crystal & space group & case & experiment & functional & calculated VBM–CBM gap [eV] \\
\hline
Cd3O2Cl2 & P21/c & start: r²SCAN & - & GW (G0W0 from r2SCAN) & 2.99 \\
SrSnGeSe4 & Cc & - & - & G0W0 with spin-orbit coupling & 2.22 \\
silver gold bromide AgAu$_2$Br$_3$ & Cmme, #67 & - & - & vdW-DF-cx & 1.03 \\
K$_4$S$_3$Cl$_2$ & Cmc2$_1$, #36 & - & - & DD-r2SCANH & 4.02 \\
Th2N2Se & P-3m1 & - & - & HSE & 2.34 \\
RbHTe & R3m & - & - & DD-r2SCANH with spin-orbit coupling & 4.36 \\
potassium barium antimonide KBaSb & F$\bar{4}$3m, #216 & - & - & HSE & 1.77 \\
rock-salt KCl & Fm-3m & - & band gap = 8.69 eV & HSE & 6.41 \\
potassium cobalt titanium oxide KCoTiO$_4$ & P2$_1$/m, #11 & - & - & HSE & 3.81 \\
mercury tin fluoride Hg$_3$SnF$_6$ & P$\bar{1}$, #2 & - & - & HSE & 2.92 \\
cesium copper oxide CsCuO & Cmcm, #63 & - & - & HSE & 2.30 \\
thallium lanthanum selenide TlLaSe$_2$ & R$\bar{3}$m, #166 & - & - & r²SCAN & 2.00 \\
BaTeI & P2$_1$/c, #14 & - & - & HSE & 1.26 \\
alpha-HfNI & - & - & - & DD-RSH-CAM with spin-orbit coupling & 3.04 \\
indium gallium selenide InGa$_3$Se$_4$ & Pm, #6 & - & - & r2SCAN+rVV10 & 1.20 \\
Cs$_2$GeO$_3$ & Cmcm, #63 & - & - & r²SCAN & 3.60 \\
La$_3$Th$_5$ intermetallic & Im$\bar{3}$m, #229 & - & - & r2SCAN+rVV10 & 0.00 \\
LiScCu2Sb2 & P-4m2 & - & - & HSE & 0.00 \\
barium lead sulfide BaPb$_3$S$_4$ & I4/mmm, #139 & - & - & HSE & 1.38 \\
indium gallium selenide InGa$_2$Se$_3$ & Cm, #8 & start: r²SCAN & - & GW (G0W0 from r2SCAN) & 1.82 \\
SrZrN2 & R-3m & - & - & r2SCAN+rVV10 & 0.59 \\
Na$_2$CO$_3$ & Pmmn, #59 & - & - & HSE & 5.69 \\
CsK$_2$As$_7$P$_4$ & P$\bar{1}$, #2 & - & - & HSE06 with spin-orbit coupling & 2.02 \\
BeAl2C2 & P63/mmc & - & - & HSE & 0.65 \\